Crystal	Space group	System	Functional	Remark	Result
clean (111) surface of copper	-	C atom (bonded to 3 H and C) of intact adsorbed EtI, coverage 1.14 per nm²	r2SCAN ΔSCF on r2SCAN+rVV10 geometries	its lab check passed, but had no case like this	core-level C 1s binding energy (from the Fermi level, calibrated to one measured line) 285.13 eV
Ni(PF3)4 adsorbed on (110)-oriented NiAl with Al/Ni termination after predeposition of 21.9 Ni atoms/nm²	-	1.64 nm² cell	r2SCAN+rVV10//rev-vdW-DF2	the same calculation in rev-vdW-DF2 missed its lab check on clean surfaces; may include the slab's own magnetism; the program warned about an electronic state	adsorption energy (negative if bound) -0.72 eV; change in adsorption energy from the clean surface (positive if weaker) -0.20 eV
CH3CHOH(ads) → CH2CHOH(ads) + H(ads) on the Co(0001) surface	-	-	RPBE//rev-vdW-DF2	-	activation barrier from the adsorbed reactant 0.53 eV
gaseous Zr(OMe)4(OH2)	-	name: aquatetramethoxozirconium	ωB97M-V without VV10//ωB97X-D3(BJ)	-	dipole moment 0.99 D
amorphous SiO2 surface with OH at an areal density of 4.1 nm⁻²	-	surface O atom (bonded to Si, and to Si of the adsorbate; 0.4 Å below the adsorbate-free surface's top heavy atom) beside the adsorbed product of the step O-SiH(NMe2)2* → O-SiH2(NMe2)* + MeN=CH2 (earlier: SiH(NMe2)3 binds at O-H and loses NMe2 as HNMe2), coverage 0.69 per nm²	PBEsol ΔSCF on r2SCAN+rVV10 geometries	its lab check passed, but had no case like this; one small patch, and a learned potential made the glass; the surface is metastable, as it has a lower form; the product may have lower forms	core-level O 1s binding energy (from the vacuum level of the adsorbate-free surface, calibrated to one measured line) 538.23 eV; core-level O 1s binding-energy shift (relative to the substrate's own line) 0.07 eV
wurtzite GaN	P63mc	Li on Ga's site next to a vacancy of N, net spin 1 μB at charge 0 and 0 μB at charge -1, in a metastable form at charge -1	DFT (r2SCAN)	one charge is never the lowest (negative U); such values missed their lab check	effective phonon energy (charge 0, along the 0/-1 configuration coordinate) 20 meV; relaxation energy (charge -1, from the geometry of charge 0) 0.93 eV; Huang Rhys factor (charge -1, from the geometry of charge 0) 34; effective phonon energy (charge -1, along the 0/-1 configuration coordinate) 24 meV; emission width at 0 K (electron capture at charge 0) 0.41 eV
SiF3I* dissociation to SiF3* + I* on Si-terminated RhSi(011), a MnP-type structure indexed with b < a < c	-	-	harmonic transition-state theory on optB88-vdW//rev-vdW-DF2	the same calculation in rev-vdW-DF2 missed its lab check on barriers	log10 of the forward rate constant in s⁻¹ (200 °C) 7.5; log10 of the forward rate constant in s⁻¹ (300 °C) 8.4; log10 of the forward rate constant in s⁻¹ (400 °C) 8.9; log10 of the backward rate constant in s⁻¹ (300 °C, per site at unit coverages) -3.1; log10 of the reaction probability per collision from the gas (300 °C) -3.5
formation of [SiH3(BH3)]⁻ and SiH2(OH)2 from [SiH2(BH3)(SiH2OH)]⁻ and H2O in aqueous solution	-	undissociated molecules at 1 mol/L in pure water, no explicit solvent	ωB97M-V/SMD//B3LYP-D4	checked against only a few measurements	Gibbs energy of reaction at 25 °C -113.9 kJ/mol; electronic energy of reaction -98.1 kJ/mol